First-principles data

Ba2La2InGa3Al4 [I4mm] was studied in HSE06, where its ΔEf equals -0.5 eV per atom. hexagonal pentacopper silicide (Cu5Si) [P-62m] (-3% strain applied along the [11-20] axis) was studied in HSE06 (remark: without LO-TO splitting), where its highest-frequency Γ mode without LO–TO splitting equals 278 cm^-1.